LDA on r2SCAN+rVV10 geometries predicts that a free-standing HfO2 slab (parent phase: monoclinic P21/c, orientation: (-111), cation layers: 6) (Hf-site Ca doping at mid-thickness, 1 Ca and 1 vacant O site per 44 Å² of film, uncapped) (remark: not checked against measurements) has a solution energy (taking up rock-salt CaO and giving off monoclinic HfO2) of 1.643 eV per Ca and an abs. change in face-to-face E_vac offset (doped vs. undoped) of 0.13 eV.

PBEsol on r2SCAN+rVV10 geometries predicts that an unsupported MgO(100) film (NaCl structure, Fm-3m, 7 cation layers) (3×3 cell, bare, doped with 1 Ca for Mg per 79 Å² cell, dopants in the middle layers) (remark: not checked against measurements) has a solution energy (taking up rock-salt CaO and giving off rock-salt MgO) of 0.996 eV per Ca and an abs. change in face-to-face E_vac offset (doped vs. undoped) of 0.00 eV.